DFT results

Within rVV10, Sn2TeSe4S2 (No. 5) is found to have a GH of 15.51 GPa, a Hill-averaged Young's modulus of 40.12 GPa, a maximum zone-centre phonon frequency ω_max of the modelled cell of 262.7 cm⁻¹, an enthalpy of mixing ΔH_mix from the P-31m end members Sn2TeS6 and Sn2TeSe6 of 3.069 meV/atom and a VRH Poisson's ratio of 0.293. PtMnBr6 (No. 148) was studied in HISS, where its GH equals 16.87 GPa, its Hill-averaged Young's modulus equals 42.82 GPa, its C11 equals 46.79 GPa, its C12 equals 14.07 GPa, its C13 equals 25.24 GPa and its C33 equals 65.73 GPa. Within PET-OMat-S (machine-learned potential), FeIr3Rh (Cm) (remark: not the ground state) is found to have a GH of 184.9 GPa, a Hill-averaged Young's modulus of 431.1 GPa, a maximum zone-centre phonon frequency ω_max of the modelled cell of 221.2 cm⁻¹, an enthalpy of mixing ΔH_mix from the I4/m end members FeIr4 and FeRh4 of -11.45 meV/atom, a VRH Poisson's ratio of 0.166 and a polycrystalline P-wave velocity of 5.083 km/s. AlIn4AgSe8 (No. 111) was studied in DFT-PBEsol, where its GH equals 15.16 GPa, its Hill-averaged Young's modulus equals 38.88 GPa, its C11 equals 46.08 GPa, its C12 equals 27.23 GPa and its C13 equals 22.05 GPa. Within SevenNet-0 (machine-learned potential), Zr2CO (No. 166) is found to have a GH of 81.17 GPa, a Hill-averaged Young's modulus of 214.0 GPa, a C11 of 321.9 GPa, a C12 of 147.8 GPa, a C13 of 141.5 GPa and a C33 of 270.8 GPa. Within PET-OMat-S (machine-learned potential), FeCo2Pd (P4mm) is found to have a GH of 69.28 GPa, a Hill-averaged Young's modulus of 182.5 GPa, a C11 of 275.6 GPa, a C12 of 69.53 GPa, a C13 of 145.3 GPa and a C33 of 227.0 GPa. Within MACE-MPA-0 (machine-learned potential), CuNiTa (No. 187) is found to have a GH of 72.73 GPa, a Hill-averaged Young's modulus of 193.1 GPa, a C11 of 303.5 GPa, a C12 of 143.6 GPa, a C13 of 115.9 GPa and a C33 of 325.3 GPa. Within DFT-PBEsol, TiSnS2Te2 (C2) is found to have a GH of 4.01 GPa, a Hill-averaged Young's modulus of 10.36 GPa, a VRH Poisson's ratio of 0.294, a polycrystalline P-wave velocity of 1.826 km/s and a polycrystalline shear wave velocity of 0.987 km/s.